Simulation summary

4H-SiC, complex formed by P on the Si site and Mg on the Si site, 4H polytype, charge +1, spin 1, on the quasi-cubic site of Si and the quasi-cubic site of Si, about C1 symmetry, nucleus: P with 4 C at 1.75 to 1.83 Å, part of the defect, 3.79 Å from the atom with the most spin by r2SCAN on HSE06 geometries -> net spin within the atom's Voronoi cell 0.001 electrons
HfO2 (space group Pca21), Y on Hf's site, charge 0, spin 1/2, about C1 symmetry, nucleus: Hf with 7 O at 2.03 to 2.25 Å, 2.25 Å from the atom with the most spin by r2SCAN on HSE06 geometries (remark: a lower, rearranged state exists; the defect's images may have set the spin's place; the electron may be partly the host's own) -> net spin within the atom's Voronoi cell -0.005 electrons
cubic Y2O3 (space group Ia-3), Cu on Y's site, charge 0, spin 1, on the Y site with 6 O at a mean 2.28 Å, about S6 symmetry, nucleus: Y with 6 O at 2.24 to 2.33 Å, 3.97 Å from the atom with the most spin, mean of 6 alike by r2SCAN on HSE06 geometries -> net spin within the atom's Voronoi cell 0.003 electrons
α-quartz SiO2 (space group P3221, #154), complex formed by interstitial Cu and Mg on the Si site, charge +2, spin 3/2, about C1 symmetry, nucleus: Mg with 4 O at 1.91 to 1.95 Å, part of the defect, 1.95 Å from the atom with the most spin by DD-PBE0 on HSE06 geometries -> net spin within the atom's Voronoi cell -0.001 electrons